At the PBEsol+DMFT level, Sr2Pd4Si3 (I-4m2) shows a largest long-lived d-shell local moment in the paramagnetic state of 0.017 Bohr magnetons, a maximum equal-time d-shell moment of 0.642 Bohr magnetons and a mass enhancement m*/m of 1.003.
According to PBEsol+DMFT, orthorhombic TiNb₂Mo₃ (Cmmm) has a largest long-lived d-shell local moment in the paramagnetic state of 0.134 Bohr magnetons, a maximum equal-time d-shell moment of 1.767 Bohr magnetons and a mass enhancement m*/m of 1.128.
According to PBEsol+DMFT, La3Fe2Ge4 (C2/m) has a largest long-lived d-shell local moment in the paramagnetic state of 0.727 Bohr magnetons, a maximum equal-time d-shell moment of 1.915 Bohr magnetons and a mass enhancement m*/m of 1.510.
According to PBEsol+DMFT, DyCuNiGe2 (I-4m2) has a largest long-lived d-shell local moment in the paramagnetic state of 0.055 Bohr magnetons, a maximum equal-time d-shell moment of 0.968 Bohr magnetons and a mass enhancement m*/m of 1.114.
At the PBEsol+DMFT level, monoclinic MnPdNi (C2/m) (at 2.5 gigapascals) shows a largest long-lived d-shell local moment in the paramagnetic state of 3.794 Bohr magnetons and a maximum equal-time d-shell moment of 3.906 Bohr magnetons.
At the PBEsol+DMFT level, monoclinic TiV₃SSe₇ (Pm) (at the lattice parameters of TiMo₃SSe₇) shows a largest long-lived d-shell local moment in the paramagnetic state of 0.697 Bohr magnetons, a maximum equal-time d-shell moment of 1.873 Bohr magnetons and a mass enhancement m*/m of 1.592.
According to PBEsol+DMFT, monoclinic CoNiC₂ (Pm) has a largest long-lived d-shell local moment in the paramagnetic state of 0.340 Bohr magnetons, a maximum equal-time d-shell moment of 1.461 Bohr magnetons and a mass enhancement m*/m of 1.573.
At the PBEsol+DMFT level, hexagonal MgVN₂ (P6₃/mmc) (at the lattice parameters of MgMoN₂) shows a largest long-lived d-shell local moment in the paramagnetic state of 0.483 Bohr magnetons, a maximum equal-time d-shell moment of 1.696 Bohr magnetons and a mass enhancement m*/m of 1.656.
At the PBEsol+DMFT level, tetragonal CuV₂Si₂ (P4/mbm) shows a largest long-lived d-shell local moment in the paramagnetic state of 0.521 Bohr magnetons, a maximum equal-time d-shell moment of 1.949 Bohr magnetons and a mass enhancement m*/m of 1.448.
According to PBEsol+DMFT, Zn3CuS4 (P-43m) (+3% uniaxial strain along [111], other dimensions held) has a largest long-lived d-shell local moment in the paramagnetic state of 0.062 Bohr magnetons, a maximum equal-time d-shell moment of 0.465 Bohr magnetons and a mass enhancement m*/m of 1.033.
According to PBEsol+DMFT, NbGe7C8 (P3m1) (on the lattice of NbSi7C8) has a largest long-lived d-shell local moment in the paramagnetic state of 0.110 Bohr magnetons, a maximum equal-time d-shell moment of 1.629 Bohr magnetons and a mass enhancement m*/m of 1.065.
According to PBEsol+DMFT, orthorhombic HfCr₂N (Cmmm) has a largest long-lived d-shell local moment in the paramagnetic state of 0.547 Bohr magnetons, a maximum equal-time d-shell moment of 2.125 Bohr magnetons and a mass enhancement m*/m of 1.510.
According to PBEsol+DMFT, Hf3Pt2NiAl3 (P-62m) has a largest long-lived d-shell local moment in the paramagnetic state of 0.012 Bohr magnetons, a maximum equal-time d-shell moment of 0.983 Bohr magnetons and a mass enhancement m*/m of 1.020.
At the PBEsol+DMFT level, tetragonal Fe₅Pt₄Co (P4/mmm) shows a largest long-lived d-shell local moment in the paramagnetic state of 2.715 Bohr magnetons and a maximum equal-time d-shell moment of 2.900 Bohr magnetons.
According to PBEsol+DMFT, cubic LiRhNiGa (F4̄3m) has a largest long-lived d-shell local moment in the paramagnetic state of 0.095 Bohr magnetons, a maximum equal-time d-shell moment of 1.110 Bohr magnetons and a mass enhancement m*/m of 1.357.
At the PBEsol+DMFT level, tetragonal CaOsFeP₂ (I4̄m2) shows a largest long-lived d-shell local moment in the paramagnetic state of 0.200 Bohr magnetons, a maximum equal-time d-shell moment of 1.664 Bohr magnetons and a mass enhancement m*/m of 1.208.